the reaction AlH(CH3)2* → Al(CH3)2* + H* on Al-terminated Al3Ta(110) precovered with 8.6 CH3O per nm², 1.4 nm² cell by optB88-vdW//rev-vdW-DF2 (remark: the same calculation in rev-vdW-DF2 missed its lab check on clean surfaces' barriers; the surface itself rearranges; the layer rearranges into a higher form than its reference, and a lower one may exist; an adsorbed state may be short-lived; the layer has a lower arrangement that the search missed; the barrier may be too low, as DFT didn't follow the whole path) -> activation barrier relative to the adsorbed reactant 0.59 eV
the reaction SiCl2F* → SiClF* + Cl* on Si/Ti-terminated Ti5Si3(0001) by rev-vdW-DF2 (remark: this method missed its lab check; the program warned about an electronic state) -> activation barrier relative to the adsorbed reactant 0.74 eV
the reaction Rh(CH2CHCH2)* → Rh* + CH2CHCH2* on Al/Rh-terminated RhAl(110) precovered with 3.0 Cl per nm², 1.01 nm² cell by optB88-vdW//rev-vdW-DF2 (remark: the same calculation in rev-vdW-DF2 missed its lab check on clean surfaces' barriers; the layer rearranges into a higher form than its reference, and a lower one may exist; DFT didn't follow the whole path) -> activation barrier relative to the adsorbed reactant 0.99 eV
CH3CH2OH* → CH3CH2O* + H* on Mo(110) precovered with 5.3 I/nm², 1.12 nm² surface supercell by optB88-vdW//rev-vdW-DF2 (remark: the same calculation in rev-vdW-DF2 missed its lab check on clean surfaces' barriers; the layer rearranges into a higher form than its reference, and a lower one may exist) -> activation barrier relative to the adsorbed reactant 0.53 eV, reverse reaction barrier with respect to separately adsorbed products 1.54 eV, difference in gas-referenced transition-state energy between the covered and clean surfaces (covered − clean) 0.38 eV
reaction Rh(C2H4)2(acac)* → Rh(C2H4)2* + acac* on Rh(111) precovered with 6.4 CH3 per nm², 1.57 nm² cell, acac: acetylacetonate by RPBE//rev-vdW-DF2 (remark: the barrier may be too high, as the path starts above the reactants' lowest state; the saddle is mainly another motion than the bond's breaking; the reactant is unbound in this method, so this means little) -> activation barrier relative to the adsorbed reactant 3.82 eV
reaction CH3* → CH2* + H* on Si-terminated tetragonal MoSi2(112) precovered with 6.5 CH3 per nm², 1.24 nm² surface supercell by RPBE//rev-vdW-DF2 (remark: the surface itself rearranges; the layer rearranges into a higher form than its reference, and a lower one may exist; the layer has a lower arrangement that the search missed; may include a further rebuilding of the surface) -> activation barrier relative to the adsorbed reactant 0.60 eV
CH2OH* → HCHO* + H*, Al/Cu-terminated θ-CuAl2(101) by RPBE//rev-vdW-DF2 -> activation barrier relative to the adsorbed reactant 0.70 eV
the reaction IrCl(CO)3* → IrCl(CO)2* + CO* on Ir(111) precovered with 3.9 C2H5 per nm², 1.03 nm² cell by rev-vdW-DF2 (remark: this method missed its lab check on clean surfaces' barriers; the layer rearranges into a higher form than its reference, and a lower one may exist; an adsorbed state may be short-lived; it may split as it lands) -> activation barrier relative to the adsorbed reactant 0.30 eV
reaction Sc(acac)3* → Sc(CH3C(O)CHC(CH2)O)(acac)2* + H* on Sc/Si-terminated ScSi(010) (axes c < a < b), acac: acetylacetonate by r2SCAN+rVV10//rev-vdW-DF2 (remark: the same calculation in rev-vdW-DF2 missed its lab check) -> activation barrier relative to the adsorbed reactant 0.74 eV, ETS − E(gas-phase reactant) -4.87 eV
the reaction cyclo[CCCHCHCH]* → CCHCHCHC* on Pt(111) by r2SCAN+rVV10//rev-vdW-DF2 (remark: the same calculation in rev-vdW-DF2 missed its lab check) -> activation barrier relative to the adsorbed reactant 0.45 eV
the reaction SiCl3N(CH3)2* → N(CH3)2* + SiCl3* on Co/Si-terminated CoSi2(110) by RPBE//rev-vdW-DF2 (remark: DFT didn't follow the whole path; the reactant is unbound in this method, so this means little) -> activation barrier relative to the adsorbed reactant 0.94 eV
W(CH2)(CH3)5* dissociation into W(CH3)5* and CH2* on W(110) by rev-vdW-DF2 (remark: this method missed its lab check) -> activation barrier relative to the adsorbed reactant 0.10 eV
reaction Ni(Me-amd)2* → Ni(CH3NC(CH3)NCH2)(Me-amd)* + H* on Al/Ni-terminated NiAl(110) precovered with 12.2 Al per nm², 1.64 nm² cell, Me-amd: N,N'-dimethylacetamidinate by rev-vdW-DF2 (remark: this method missed its lab check on clean surfaces' barriers; the surface itself rearranges; an adsorbed state may be short-lived) -> activation barrier relative to the adsorbed reactant 1.74 eV
Al–Cl bond cleavage in Al(N(CH3)2)Cl2* yielding Al(N(CH3)2)Cl* and Cl* on the Al/Ru termination of RuAl(110) by optB88-vdW//rev-vdW-DF2 (remark: the same calculation in rev-vdW-DF2 missed its lab check) -> activation barrier relative to the adsorbed reactant 0.13 eV, ETS − E(gas-phase reactant) -2.48 eV
SiF3N(CH3)2* dissociation to N(CH3)2* and SiF3* on the mixed Ni/Si termination of NiSi(010) (b < a < c setting) by RPBE//rev-vdW-DF2 (remark: the reactant is unbound in this method, so this means little) -> activation barrier relative to the adsorbed reactant 0.34 eV
surface reaction HCOOH* → HCO* + OH* on Ru(0001) precovered with 1.3 (Cp)/nm², 1.59 nm² surface supercell by optB88-vdW//rev-vdW-DF2 (remark: the same calculation in rev-vdW-DF2 missed its lab check on clean surfaces' barriers) -> activation barrier relative to the adsorbed reactant 0.20 eV